Calculated properties

formula  space group  functional  result
Al18Zn5O32  Cmm2  HSE06 hybrid DFT  density 4.25 g/cm³; energy above competing phases 36 meV/atom
Au2Mo3N2  P-3m1  r2SCAN meta-GGA  density 13.02 g/cm³; energy above competing phases 101 meV/atom; cohesive energy 4.97 eV/atom; states at Fermi level 0.51 per eV per atom